Calculated properties

La₂InSbN₂ (R3m, no. 160), elements: In and Sb by HSE06 => minimum In/Sb site-exchange energy 1.96 eV